DFT results

initially bare Pt(110), after adsorbing 18.4 Cl per nm², removal of one surface atom as Pt(g), 0.87 nm² cell | r²SCAN+rVV10 (remark: not checked against measurements; a rebuilt layer, which a real surface needn't reach; an upper bound; its electronic state is in doubt) | energy of removal at the most favourable site found, using surface ligands where any are needed: 6.35 eV
aqueous conversion of [Sb(C3H2O4)(OH)(H2O)] (seesaw, singlet, ligand bound by 2 carboxyl O) to [Sb(C3H3O4)(OH)2] (trigonal pyramidal, singlet, ligand bound by 1 carboxyl O, protonated at carboxyl O), balanced by liquid water; ligand, in any protonation state: malonate | LC-ωPBE-D3(BJ)/SMD//B3LYP-D4 with no outer waters (remark: not checked against measurements) | standard Gibbs energy change at 25 °C: 4.3 kJ/mol
dried amorphous SiO2, with strained, exposed Si and 1.4 free OH per nm², reaction O-H* + SiMe3(NMe2) → O-SiMe3* + HNMe2 (first ligand exchange), 1.45 nm² cell | ωB97M-V//r²SCAN+rVV10 (remark: not checked against measurements; one patch of a glass that a learned potential made) | energy of the separated products relative to the separated reactants: -1.06 eV | reaction energy ΔE, separated reactants → adsorbed products (before desorption): -1.58 eV | energy needed to release the adsorbed product into the gas phase: 0.52 eV
near-interface H_i at the GaN(0001)/pseudomorphic Al0.25Ga0.75N interface, 2.7 Å into the GaN from interface 1, the Ga face, (0001), of GaN against Al0.25Ga0.75N, bonded to 1 Ga + 1 N at charge +1, bonded to 3 Ga at charge -1 | HSE06 (remark: one site in one model; one charge is only metastable; this method missed its lab check) | defect transition level (+1/0) above EV of GaN: 3.69 eV | EC − Et (+1/0, GaN): -0.48 eV | defect transition level (+1/0) above EV of Al0.25Ga0.75N: 3.93 eV | EC − Et (+1/0, Al0.25Ga0.75N): -0.22 eV
atomic H on C6H6-precovered Ru(0001) (1.3 C6H6/nm²), A = 1.59 nm² | optB88-vdW//rev-vdW-DF2 (remark: the same calculation in rev-vdW-DF2 missed its lab check on clean surfaces; the clean surface's cell may differ in width) | coverage-induced change in adsorption energy from the clean surface (positive if weaker): 0.02 eV
one Co atom on a free-standing InSe monolayer missing one Se atom from its upper face, at the site of strongest binding | r²SCAN+rVV10 | height above the mid-plane of the sheet: 0.14 angstrom | net atomic charge of Co from Bader analysis: -0.31 e | Hirshfeld magnetic moment of Co: 1.00 μB | total magnetisation: 1 μB | shortest Co–In interatomic distance: 2.50 angstrom
gas-phase reaction Hf(nPr)Cl3 → HfCl3 + nPr | PBE0-D3(BJ) (remark: not checked against measurements) | bond dissociation enthalpy (BDE) at 298 K: 297.1 kJ/mol | ΔS_rxn at 298 K and 1 bar: 180 J/(mol K)
InGaZnO4 in the amorphous state, In atom (bonded to 5 O; 3.31 Å from the defect) at interstitial H (charge +1; as a hydroxyl; nearest metals Zn at 2.4 Å, Zn at 2.5 Å, Zn at 2.6 Å, In at 2.7 Å and Zn at 2.9 Å) | HSE06 on r²SCAN geometries (remark: such values missed their lab check, which had only other elements; a learned potential made the glass; includes a lasting rearrangement of the glass) | ¹¹⁵In NMR quadrupolar coupling parameter C_Q: 188 MHz
dissociation of adsorbed CH3C(O)CCCH2 into adsorbed CH3CCCCH2 and adsorbed O on the Ru/Si-terminated (110) surface of CsCl-type RuSi | r²SCAN+rVV10//rev-vdW-DF2 (remark: not checked against measurements) | reaction energy at infinite separation of the adsorbed species: 0.35 eV
hydroxylated monoclinic HfO2(-111), with 2.3 terminal OH and 2.3 bridging OH per nm², surface Hf atom (bonded to 7 O; 1.9 Å below the surface's top heavy atom; one of 3 alike) | PBEsol ΔSCF on r²SCAN+rVV10 geometries (remark: its lab check passed, but had no case like this; its calibration, in a metal, may not carry over; less sure for a transition metal in a compound) | binding energy Eb of the hafnium 4f7/2 level with respect to the vacuum level on a scale anchored to one measured peak: 20.92 eV
Hf3Te2 (space group I4/mmm), DFT-r2SCAN optimised crystal structure | HSE06 + Boltzmann transport with a constant mean free path (remark: the same calculation in r2SCAN missed its lab check; without dispersion, so weakly bound layers or chains may lie too far apart; so anisotropic that a polycrystal's value can lie far from the mean) | ordinary RH at 295 K (H ∥ a, low-field limit, negative if electron-like): 8.20 ×10⁻¹⁰ m³/C | low-field ordinary RH (295 K, H ∥ c): -2.98 ×10⁻¹⁰ m³/C | directionally averaged low-field Hall coefficient R0 at T = 295 K: 4.47 ×10⁻¹⁰ m³/C
Al- and Ta-codoped o-ZrO2 (Pca2₁), Al at 3.12% and Ta at 3.12% of the cation sublattice, stress-free, single Zr30AlTaO64 special quasirandom structure, collective polarization reversal through the nonpolar tetragonal intermediate | LDA (remark: the same calculation in r2SCAN+rVV10 missed its lab check; real films switch at far lower fields) | intrinsic coercive field from the maximum slope of the switching path, forward: 8.9 MV/cm | backward intrinsic coercive field (maximum-slope estimate from the switching path): 9.6 MV/cm
tetragonal P42/nmc HfO2 with Al substituting 6.25% of the cation sites and charge-compensating vacancies on 1.56% of the O sites, in-plane lattice fixed to the polar phase's (111) plane at -3% biaxial strain, most stable orientation of this phase, one Hf30Al2O63 special quasirandom structure | r2SCAN (remark: not checked against measurements; the tetragonal cell is distorted, and is tetragonal only on average) | shortest pseudocubic lattice parameter: 5.057 angstrom | middle pseudocubic lattice parameter: 5.098 angstrom | pseudocubic long-axis length: 5.227 angstrom
Co at the Σ9 (114)[1-10] symmetric tilt grain boundary in bcc W, substitutional at W site, 4.69 solute atoms/nm² | PBEsol (remark: the functionals differ on the solute's moment) | magnetic moment of the Co solute: 0.00 μB
zincblende SiGe, V_Si defect, an ordered alloy, charge -3, spin 1/2, about C2v symmetry, nucleus: Si with 4 Ge at 2.41 to 2.47 Å, 2.47 Å from the atom with the most spin, mean of 2 alike | HSE06 (remark: the isotropic part lacks core polarization) | ²⁹Si isotropic hyperfine coupling constant: -56.0 MHz | b(²⁹Si) (A∥ = a + 2b): -7.18 MHz
In-Ga-Zn oxide (amorphous, 4:1:1 metal atomic ratio), O atom (bonded to 3 In and 1 Ga at 1.90 to 2.31 Å), defect-free quenched configuration #4 | r²SCAN with semicore states (remark: such values missed their lab check; a learned potential made the glass) | ¹⁷O quadrupolar coupling constant C_Q: 2.29 MHz
Nb(110) with a terrace Cl coverage of 0.8 nm⁻², etch step *NbCl + *Cl → NbCl2(g) (the Nb is an adatom, and takes Cl from the terrace), cell area 1.23 nm² | rev-vdW-DF2//r²SCAN+rVV10 (remark: not checked against measurements; the open-shell product is less sure) | energy of the desorbed gaseous product relative to its adsorbed state: 5.42 eV
aqueous cleavage of the Hf-O bond of Hf(OH)3-OZr(OH)3 (a cluster model of doped or mixed HfO2) by F⁻, 3 added explicit waters, c(etchant) = 1 mol/L, via initial addition of the new group to the metal | B3LYP-D4/C-PCM (remark: this method missed its lab check; the metal has fewer neighbors than in many solids, so may react far more easily than its film; the metal may hold too few waters; ωB97M-V's barriers on metals are below measured ones; forms with a further bridge, which can be much lower, were left out) | Gibbs free energy rise ΔG (25 °C, between the two barrier-defining points of ωB97M-V): 49.4 kJ/mol
aqueous-phase reaction of H2F3⁻ with SiH2(SiH3)-SiH3 (Si cluster model) that breaks the Si-Si bond, 3 additional explicit water molecules, 1 M etchant, associative mechanism | r²SCAN-D4/SMD//B3LYP-D4 (remark: this method missed its lab check) | Δ‡G at 25 °C (greatest increase from the reactants or any preceding local minimum): 97.1 kJ/mol | log10 of the reaction rate per bond in 1/s from the Eyring equation at 25 °C with 1 M etchant: -4.2
Al(CH3)2I adsorbed on the (110) facet of Al3Ta with Al as the terminating layer | rev-vdW-DF2 (remark: some starts fell apart, so it may be short-lived) | shortest bond from adsorbate Al to surface Al: 2.69 angstrom | minimum adsorbate–surface Al–Ta distance: 2.78 angstrom | minimum adsorbate–surface C–Al distance: 2.14 angstrom | minimum adsorbate–surface I–Al distance: 2.79 angstrom | longest Al–C bond in the adsorbed species: 2.32 angstrom | Al–I bond length in the adsorbate: 2.80 angstrom
amorphous carbon-doped silicon oxide (SiCOH) with a methyl/Si molar ratio of two thirds (represented by Si27C18O45H54), reaction Si-CH3 + HF → Si-F + CH4 of one molecule with one Si-CH3 bond, pre-reaction complex at one 1.83 Å Si–C bond chosen for a low-energy transition state, attacked Si bonded to 3 O and 1 C, leaving C bonded to 3 H and 1 Si at 110°, 111° and 113° to that bond | r²SCAN+rVV10 (remark: the glass is a bond-switching model) | q_Bader(attacked Si): 3.15 e | net atomic charge of the leaving C from Bader analysis: -0.76 e | Bader charge on the F atom of the molecule: -0.80 e | QTAIM charge of the transferred H atom: 0.75 e
SiO2 on Si0.75Ge0.25(001) pseudomorphic to Si, Si dangling bond (backed by two Si and one Ge, a model of the Pb1 centre) near the interface, 1.0 Å into the Si0.75Ge0.25 from interface 1, total charge 0, reaction: Si• + HCl → Si-Cl + H | r2SCAN (remark: one path at one site in one model; a route with other bond changes is lower; not checked against measurements) | transition-state energy relative to the isolated neutral dangling bond and gas-phase HCl: 1.59 eV
4H-silicon carbide, Au_Si defect, hexagonal Si site, spin moment 2 μB in charge state +1 and 3 μB in charge state 0 | DD-r²SCAN + one-dimensional multiphonon theory with HSE06 coupling (remark: from an extrapolated curve; such values missed their lab check badly, and real capture can be far faster) | direct multiphonon-emission cross section for valence-band hole capture at 300 K, q = 0: 7.1e-16 cm²
decomposition of surface-bound CH3CH to surface-bound CH3 and CH on silicon-terminated CoSi2(111) | RPBE//rev-vdW-DF2 (remark: not checked against measurements) | reaction energy at infinite separation of the adsorbed species: 0.73 eV